DFT results

PBE gives CoSi [P6_3/mmc, No. 194] (remark: doubtful: it includes the strain energy of another functional's geometry) a relative energy vs. the P213 polymorph of 243.4 meV atom⁻¹.